According to DFT (r2SCAN), copper diffusion along the (10-11)[1-210] symmetric tilt grain boundary in hexagonal close-packed ruthenium (remark: this method missed its lab check) has a ΔE_seg (reference: most stable solute site in bulk Ru, negative = segregation favored) of -0.54 eV. According to DFT-PBEsol, Mo diffusion along the coincidence interface of Ru(0001) with Ti-terminated TiN(111) (matched at 16:13 surface cells, rotated by 13.9°, TiN strained by 0.3% and 0.3%) (remark: the same calculation in r2SCAN missed its lab check; an idealized interface) has a ΔE_seg (reference: most stable solute site in bulk Ru, negative = segregation favored) of -0.10 eV.